Computed values

* gahnite (ZnAl2O4), (110) surface, half a plane of Al termination above O, from the bulk band edges: HSE06 hybrid DFT CBM depth below vacuum 1.4 eV
* Na3Fe(CO3)(PO4) in P21/m, (100) surface, ending in O over O and NaFeO2, from the bulk band edges: r²SCAN+U CBM depth below vacuum 1.5 eV